Simulation summary

We ran r²SCAN+rVV10 on Hf₃Si₂ (110) (P4/mbm) grown on KZnF₃ (110) (Pm-3m) and found that its minimum atom–atom distance between film and substrate is 2.12 Å and its interface dipole potential step ΔV is 0.151 eV. We ran r²SCAN+rVV10 on Ti₈C₅ (01-12) (R-3m) grown on SrTiO₃ (100) (Pm-3m) and found that its minimum atom–atom distance between film and substrate is 1.98 Å and its interface dipole potential step ΔV is -0.124 eV. When Cu (100) (Fm-3m) grown on SnO₂ (100) (P4₂/mnm) is calculated with r²SCAN+rVV10, the minimum atom–atom distance between film and substrate is 1.94 Å and the interface dipole potential step ΔV is -1.50 eV. We ran r²SCAN+rVV10 on IrSi (010) (Pnma) grown on As₂S₃ (010) (P2₁/c) and found that its minimum atom–atom distance between film and substrate is 2.16 Å and its interface dipole potential step ΔV is -0.162 eV.